Calculated properties

HSE06 run on hexagonal La2O3, point defect Cr_La, charge -1, spin 2, about C1 symmetry, nucleus: La with 7 O at 2.34 to 2.80 Å, 4.03 Å from the atom with the most spin (remark: hardly checked against measurements for such a metal; the isotropic part lacks core polarization) finished: smallest-magnitude principal value of the ¹³⁹La hyperfine tensor = 1.32 MHz, intermediate-magnitude principal value of the HFC tensor A(¹³⁹La) = 1.52 MHz, principal ¹³⁹La hyperfine coupling of largest magnitude = 2.19 MHz